DFT results

Calculations on barium on the strontium site (Ba_Sr) (site 1 of 2) in Sr8Sb5Te (I-4) (1/16 substitution) with DFT-PBEsol yield a substitutional energy of 0.0 eV.
With DFT-r2SCAN, we obtain for scandium on the hafnium site (Sc_Hf) in HfNb2Mo (F-43m) (1/8 substitution) a substitutional energy of 0.5 eV.
With DFT-HSE06, we obtain for fluorine on the oxygen site (F_O) (4-fold site) in Ba2CaMoO6 (C2/m) (1/18 substitution) (remark: doubtful: it includes the strain energy of another functional's geometry) a substitutional energy of -0.7 eV.
Calculations on Au substituting for Fe in FePt3 (P4/mmm) (1 in 8) with DFT-PBEsol yield a substitutional energy of 1.0 eV.
Calculations on arsenic on the phosphorus site (As_P) in Pa3P4 (I-43d) (1/16 substitution) with PET-OMat-S (machine-learned potential) yield a substitutional energy of 0.5 eV.
Calculations on Si substituting for Al in NiZnAl4 (Fddd) (1 in 16) with DFT-PBEsol yield a substitutional energy of 0.1 eV.
Calculations on nickel on the platinum site (Ni_Pt) (site 4 of 4) in V2Pt9Au (P4/mmm) (1/18 substitution) with DFT (LDA) (remark: doubtful: it includes the strain energy of another functional's geometry) yield a substitutional energy of 0.2 eV.
With MS-PBEl, we obtain for substitutional lead (Pb_Cr) (14-fold site) in A15 chromium metal (1/32 substitution) (remark: doubtful: it includes the strain energy of another functional's geometry) a substitutional energy of 3.4 eV.
Calculations on gold on the cadmium site (Au_Cd) in Y2CdGe2 (P4/mbm) (1/6 substitution) with optB88-vdW (remark: doubtful: it includes the strain energy of another functional's geometry) yield a substitutional energy of -0.3 eV.
Calculations on lead on the aluminum site (Pb_Al) in Sc4InAlN6 (P2/m) (1/4 substitution) with DFT-HSE06 (remark: doubtful: it includes the strain energy of another functional's geometry) yield a substitutional energy of 6.1 eV.
Calculations on cadmium on the tungsten site (Cd_W) in tungsten monoboride (C2/c) (1/14 substitution) with rev-vdW-DF2 (remark: doubtful: it includes the strain energy of another functional's geometry) yield a substitutional energy of 3.6 eV.
Calculations on magnesium on the gallium site (Mg_Ga) (site 1 of 2) in In2Ga3AlAs6 (P2) (1/6 substitution) with DFT-r2SCAN yield a substitutional energy of 0.3 eV.
Calculations on hafnium on the titanium site (Hf_Ti) (site 2 of 2) in Ti3VC3 (Cmcm) (1/12 substitution) with DFT-PBEsol yield a substitutional energy of 0.2 eV.
With DFT-r2SCAN, we obtain for magnesium on the silver site (Mg_Ag) in CsAgTeS3 (P2_1/c) (1/4 substitution) (remark: doubtful) a substitutional energy of -1.7 eV.
Calculations on rhenium on the gallium site (Re_Ga) (site 2 of 2) in CaGa4O7 (C2/c) (1/8 substitution) with optB86b-vdW (remark: doubtful: it includes the strain energy of another functional's geometry) yield a substitutional energy of 5.1 eV.
With BEEF-vdW, we obtain for niobium on the tantalum site (Nb_Ta) in a sheet of Hf2TaSSe5 (1/5 substitution) (remark: doubtful: it includes the strain energy of another functional's geometry) a substitutional energy of -0.3 eV.